| formula | symmetry | system | theory | remark | defect formation enthalpy ΔHf [eV] |
|---|---|---|---|---|---|
| CuAu-ordered GaP0.5As0.5 | - | neutral H interstitial (H_i), 32-atom simulation cell, with respect to the elemental phases | SevenNet-l3i5 (machine-learned potential) | - | 0.78 |
| WNbSe3Te | No. 156 | neutral vacant Nb site (Va_Nb), 24-atom simulation cell, with respect to the elemental phases | PET-OMat-S (machine-learned potential) | doubtful: it includes the strain energy of another functional's geometry | 4.20 |